{"formula": "La2ScAu3Ge4", "sg": "P-4m2", "xc": "r2SCAN meta-GGA", "mean atoms-in-molecules (AIM) charge on La [e]": 1.62, "mean atoms-in-molecules (AIM) charge on Sc [e]": 1.50, "mean atoms-in-molecules (AIM) charge on Au [e]": -1.05, "mean atoms-in-molecules (AIM) charge on Ge [e]": -0.39}
{"formula": "La2Ni5Zn2", "sg": "R-3m", "xc": "r2SCAN meta-GGA", "mean atoms-in-molecules (AIM) charge on La [e]": 1.26, "mean atoms-in-molecules (AIM) charge on Ni [e]": -0.44, "mean atoms-in-molecules (AIM) charge on Zn [e]": -0.16}